Calculated properties

[HSE06] rhombohedral barium metatitanate (space group R3m), Mo_Ti: nearest-neighbor Mo-O distance (charge state +2) = 1.84 Å, Mo displacement from the ideal lattice site, charge state +2 = 0.15 Å, nearest-neighbor Mo-O distance (charge state +1) = 1.85 Å, Mo displacement from the ideal lattice site, charge state +1 = 0.14 Å, nearest-neighbor Mo-O distance (charge state 0) = 1.96 Å, Mo displacement from the ideal lattice site, charge state 0 = 0.15 Å